Computed values

PbCd5Te3S3 [P1, no. 1]
functional: DFT (PBEsol)
remark: doubtful
mean electronic relative permittivity: 8.089
long-wavelength refractive index (mean over directions): 2.844

YAgSSe [Cmm2, no. 35], [010] axis strained uniaxially by +1.5%
functional: r2SCAN meta-GGA
remark: doubtful
mean electronic relative permittivity: 7.462
long-wavelength refractive index (mean over directions): 2.732

K3Ag3As2 [R-3m]
functional: r2SCAN meta-GGA
mean electronic relative permittivity: 7.243
long-wavelength refractive index (mean over directions): 2.691

strontium plumbate [R-3, no. 148], lattice fixed to that of BaPbO3
functional: AK13
mean electronic relative permittivity: 4.147
long-wavelength refractive index (mean over directions): 2.037